Calculated properties

Co2AgS4 (I41/amd), Se substituting for S, 1 in 16 by hybrid DFT (HSE06) -> density of electronic states g(E) within roughly 0.4 eV on either side of the Fermi level 0.323 states/eV per atom
AlB2-type ZrB2 (P6/mmm) by hybrid DFT (HSE06) -> density of electronic states g(E) within roughly 0.2 eV on either side of the Fermi level 0.096 states/eV per atom
Co2AuCuSn4 (P-3m1), (10-10) surface, 7.0 Å film by DFT (r2SCAN) -> E_surf 1.05 J/m^2
(100)-oriented Au8Sn surface (I4/mmm, tetragonal), film thickness 8.8 Å by hybrid DFT (HSE06) -> calculated E_gap 0.00 eV
(11-20)-oriented CdAlSbSe surface (R3m, rhombohedral), film thickness 10.8 Å by HSE12s -> calculated minimum direct band gap 1.891 eV
TaSn3S6Se2, neutral vacant sulfur site (Va_S) (site 6 of 6) in a sheet, 36-atom simulation cell by WC -> density of electronic states g(E) within roughly 0.4 eV on either side of the Fermi level 0.245 states/eV per atom
In4Al2P5Sb (P1), S substituting for P (site 5 of 5), 1 in 10 by DFT-LDA -> calculated largest energy gap near the Fermi level 0.259 eV, calculated ε(lowest unoccupied) − ε(highest occupied) 0.000 eV
TiAl3-type TaPd3, scandium-for-tantalum substitution (Sc_Ta), 20% Sc-doped by HSE12s -> density of electronic states g(E) within roughly 0.4 eV on either side of the Fermi level 0.289 states/eV per atom